Calculated properties

According to DFT-PBEsol, Co3Cu4 (100) in I4mm (5.0 Å thick layer) (remark: doubtful: the cells may differ in a second way, such as a distortion that only some of them made, so their differences needn't come from the stated change) has a mean density of states in a window of roughly ±0.2 eV centred on EF of 0.873 states/eV per atom and a spin polarisation in the vicinity of the Fermi level of -56.86 %.

According to MS0, VWAl (11-20) in P3m1 (10.8 Å thick layer) has a mean density of states in a window of roughly ±0.2 eV centred on EF of 0.743 states/eV per atom.

At the DFT-PBEsol level, UV2O6 (11-20) in P-31m (4.9 Å thick layer) (remark: doubtful) shows a mean density of states in a window of roughly ±0.2 eV centred on EF of 0.538 states/eV per atom and a spin polarisation in the vicinity of the Fermi level of 34.25 %.

According to DFT (LDA), Y2Pd2Cu3 in C2/m has a mean density of states in a window of roughly ±0.2 eV centred on EF of 0.486 states/eV per atom.

According to r2SCAN+D3(BJ)-ATM, ordered In0.25Ga0.75As0.25Sb0.75 in R3m has a mean density of states in a window of roughly ±0.2 eV centred on EF of 0.041 states/eV per atom.

At the HISS level, V3Mo (110) in Fm-3m (4.2 Å thick layer) shows a mean density of states in a window of roughly ±0.2 eV centred on EF of 1.238 states/eV per atom.

At the BLYP level, Nb5S2 in I4/mmm shows a mean density of states in a window of roughly ±0.2 eV centred on EF of 0.753 states/eV per atom.

At the mTASK level, BaMgIn3 (100) in I-4m2 (7.2 Å thick layer) shows a mean density of states in a window of roughly ±0.2 eV centred on EF of 0.651 states/eV per atom.

At the DFT-r2SCAN level, RuRh2NiAl4 (110) in P4mm (8.4 Å thick layer) shows a mean density of states in a window of roughly ±0.2 eV centred on EF of 0.404 states/eV per atom.

According to DFT-PBEsol, ordered Hf0.5Ti0.5N (001) in I4_1/amd (4.4 Å thick layer) has a mean density of states in a window of roughly ±0.2 eV centred on EF of 0.525 states/eV per atom.

At the DFT-PBEsol level, the (001) surface of BaPt4Si4 in I4/m (4.6 Å film) (remark: doubtful) shows a mean density of states in a window of roughly ±0.2 eV centred on EF of 0.332 states/eV per atom.

According to DFT (LDA), SrMgPd2 in R-3m has a mean density of states in a window of roughly ±0.2 eV centred on EF of 0.399 states/eV per atom and an average Fermi velocity of 6.177 10⁵ m/s.

At the MVS level, the (100) surface of BaMgAuGa2 in Imm2 (8.9 Å film) shows a mean density of states in a window of roughly ±0.2 eV centred on EF of 0.652 states/eV per atom.

According to DFT-r2SCAN, Ti3Ir (110) in Fm-3m (4.4 Å thick layer) has a mean density of states in a window of roughly ±0.2 eV centred on EF of 1.676 states/eV per atom.

At the DFT-HSE06 level, AgZnGa (110) in I4mm (12.2 Å thick layer) shows a mean density of states in a window of roughly ±0.2 eV centred on EF of 0.252 states/eV per atom.

At the DFT-HSE06 level, Sc2ZrCoCu2Al3 in Amm2 shows a mean density of states in a window of roughly ±0.2 eV centred on EF of 0.687 states/eV per atom.